revTPSS run on tetragonal Y2BiS2 in I4/mmm finished: density of states within about 0.2 eV of the Fermi level = 0.430 states/eV per atom
LDA run on cubic Pt7Cu in Fm-3m, at 10 GPa finished: density of states within about 0.2 eV of the Fermi level = 1.138 states/eV per atom